SG4 predicts that Sc<sub>4</sub>Co<sub>2</sub>Cu (No. 166) has a density of states within about 0.2 eV of the Fermi energy of 0.727 states/eV per atom.

DFT-r2SCAN predicts that a 4H hexagonal Ag(10-11) slab (thickness t = 4.2 Å) has a density of states within about 0.2 eV of the Fermi energy of 0.283 states/eV per atom.

mBEEF predicts that the (101) surface of YNi2Cu4 (I4/mmm) (7.6 Å film) has a density of states within about 0.2 eV of the Fermi energy of 0.593 states/eV per atom.

DFT-r2SCAN predicts that the (100) surface of Ni3Al (Pmmn) (6.1 Å film) has a density of states within about 0.2 eV of the Fermi energy of 1.419 states/eV per atom.

DFT-PBEsol predicts that the (010) surface of Ta5Ru (Cmmm) (20.5 Å film) has a density of states within about 0.2 eV of the Fermi energy of 0.862 states/eV per atom.

TM gives LaAu<sub>4</sub> (No. 139) a density of states within about 0.2 eV of the Fermi energy of 0.361 states/eV per atom.

MS0 gives BaPt<sub>4</sub>Si<sub>4</sub> (No. 87) a density of states within about 0.2 eV of the Fermi energy of 0.238 states/eV per atom.

DFT-PBEsol predicts that a Rb<sub>2</sub>TiF<sub>5</sub>(010) slab (No. 71) (thickness t = 9.5 Å) has a density of states within about 0.2 eV of the Fermi energy of 0.444 states/eV per atom, a spin polarization near E<sub>F</sub> of 90.81 % and a largest atomic spin magnetic moment of 0.822 μ_B.

DFT-r2SCAN predicts that Y<sub>4</sub>Rh<sub>2</sub>Au (No. 166) has a density of states within about 0.2 eV of the Fermi energy of 0.583 states/eV per atom.

DFT-PBEsol gives a CoPt<sub>2</sub>Cu(110) slab (No. 123) (thickness t = 5.7 Å) a density of states within about 0.2 eV of the Fermi energy of 1.155 states/eV per atom, a spin polarization near E<sub>F</sub> of -47.12 % and a largest atomic spin magnetic moment of 2.073 μ_B.

r2SCAN+SOC gives a BaMg<sub>2</sub>Au(001) slab (No. 63) (thickness t = 4.2 Å) a density of states within about 0.2 eV of the Fermi energy of 0.848 states/eV per atom.

r2SCAN+SOC gives TiTaWAl (P4mm) a density of states within about 0.2 eV of the Fermi energy of 0.511 states/eV per atom and a Fermi-surface average of v<sub>F</sub> of 3.198 10⁵ m/s.

MS-PBEl gives Ba<sub>3</sub>Ga<sub>4</sub>Si<sub>2</sub> (No. 12) a density of states within about 0.2 eV of the Fermi energy of 0.441 states/eV per atom.

DFT-r2SCAN predicts that a slab cut parallel to the (11-20) plane of RuAgCu<sub>2</sub> (with a thickness of about 8 Å) has a density of states within about 0.2 eV of the Fermi energy of 0.577 states/eV per atom and a spin polarization near E<sub>F</sub> of -3.01 %.

BEEF-vdW gives a La<sub>2</sub>Sc(10-10) slab (No. 155) (thickness t = 3.6 Å) a density of states within about 0.2 eV of the Fermi energy of 2.654 states/eV per atom.

DFT-PBEsol predicts that a slab cut parallel to the (100) plane of NbFe<sub>4</sub>B<sub>2</sub> (thickness ≈ 8 Å, indices referred to the ordered cell, Os substituted for the outermost Fe) has a density of states within about 0.2 eV of the Fermi energy of 1.019 states/eV per atom.

WC predicts that a Zr<sub>4</sub>GeC<sub>2</sub>S(11-20) slab (No. 187) (thickness t = 6.7 Å) has a density of states within about 0.2 eV of the Fermi energy of 0.579 states/eV per atom.

SG4 gives a Sr<sub>2</sub>AlO<sub>4</sub>(001) slab (No. 139) (thickness t = 12.4 Å) a density of states within about 0.2 eV of the Fermi energy of 1.087 states/eV per atom.

DFT-r2SCAN gives a Pt<sub>3</sub>PdNi<sub>4</sub>(110) slab (No. 99) (thickness t = 5.7 Å) (remark: doubtful) a density of states within about 0.2 eV of the Fermi energy of 0.917 states/eV per atom.

DFT-HSE06 predicts that Ti<sub>4</sub>Mo<sub>3</sub> (No. 12) has a density of states within about 0.2 eV of the Fermi energy of 0.878 states/eV per atom.

DFT-HSE06 predicts that a Ta<sub>3</sub>V<sub>2</sub>C<sub>5</sub>(100) slab (No. 12) (thickness t = 8.9 Å) has a density of states within about 0.2 eV of the Fermi energy of 0.223 states/eV per atom.

r2SCAN+D3(BJ) gives a 2D sheet of NbMoS<sub>3</sub>Se (No. 6) (4 layers thick) a density of states within about 0.2 eV of the Fermi energy of 0.522 states/eV per atom.

DFT (LDA) predicts that a Hf<sub>2</sub>Ta<sub>3</sub>(001) slab (No. 12) (thickness t = 14.5 Å) has a density of states within about 0.2 eV of the Fermi energy of 1.247 states/eV per atom.

DFT-r2SCAN predicts that a Ta<sub>2</sub>MoPd(110) slab (No. 123) (thickness t = 11.4 Å) (remark: doubtful) has a density of states within about 0.2 eV of the Fermi energy of 0.696 states/eV per atom.

DFT-r2SCAN predicts that a Mg<sub>2</sub>ScPd(110) slab (No. 216) (thickness t = 9.4 Å) has a density of states within about 0.2 eV of the Fermi energy of 0.761 states/eV per atom.

LDA+SOC gives FePd<sub>3</sub>Cu (No. 63) a density of states within about 0.2 eV of the Fermi energy of 0.635 states/eV per atom, a largest atomic spin magnetic moment of 3.100 μ_B and a largest absolute orbital contribution to an atom's magnetic moment of 0.077 μ_B.

DFT-HSE06 predicts that a slab cut parallel to the (001) plane of NbNi<sub>3</sub> (≈14 Å thick, Nb → Ta substitution at the outermost Nb sites) has a density of states within about 0.2 eV of the Fermi energy of 0.361 states/eV per atom.

DFT-HSE06 predicts that the (010) surface of Ba2ZnAl2 (Immm) (13.7 Å film) has a density of states within about 0.2 eV of the Fermi energy of 0.598 states/eV per atom.

r2SCAN+D3(BJ)+SOC gives Nb<sub>2</sub>Ir<sub>2</sub>In (No. 127) a density of states within about 0.2 eV of the Fermi energy of 0.511 states/eV per atom.

DFT-r2SCAN predicts that the (110) surface of Ti3SiO (Cmcm) (9.0 Å film) has a density of states within about 0.2 eV of the Fermi energy of 0.677 states/eV per atom.

HISS predicts that a Cu<sub>2</sub>Sb<sub>3</sub>(10-10) slab (No. 167) (thickness t = 8.1 Å) has a density of states within about 0.2 eV of the Fermi energy of 0.323 states/eV per atom.

DFT-HSE06 gives Co<sub>2</sub>Ga<sub>2</sub>Ge (No. 164) a density of states within about 0.2 eV of the Fermi energy of 0.436 states/eV per atom.